We ran r²SCAN on Ti3V (011) in Immm, orthorhombic and found that its surface formation energy is 1.89 J m-2.